LiYH4 (Pban) by hybrid DFT (HSE06) → calculated band gap E_g 3.29 eV
ZnAl2SnP4 (I-4) by SCAN → calculated band gap E_g 1.53 eV
Al2Te3 (Cc) by DD-RSH-CAM with spin-orbit coupling → calculated band gap E_g 2.22 eV; vs measured: Al2Te3 (phase not stated): band gap 2.5 eV
AgSbS2 (Pnma) by r2SCAN+rVV10 → calculated band gap E_g 0.75 eV; vs measured: AgSbS2 (phase not stated): band gap 1.73 eV
Pb3HfO8 (P2/c), start: r²SCAN by GW (G₀W₀@r2SCAN) → calculated band gap E_g 1.78 eV
langasite-type Sr3Ga2Ge4O14 by G0W0 with spin-orbit coupling → calculated band gap E_g 5.43 eV
Ba4Zn4Ge19 (R3c) by hybrid DFT (HSE06) → calculated band gap E_g 0.55 eV
ScTiGa4 (I-4m2) by DFT (r2SCAN) → calculated band gap E_g 0.00 eV
K2CdSnO4 (I-4) by hybrid DFT (HSE06) → calculated band gap E_g 3.15 eV
ZnMoN2 (P63mc) by hybrid DFT (HSE06) → calculated band gap E_g 0.55 eV
CaAc2ZrTe6 (P21/c) by r2SCAN+rVV10 → calculated band gap E_g 0.95 eV
K2Mo3S4 (R-3) by hybrid DFT (HSE06) → calculated band gap E_g 0.81 eV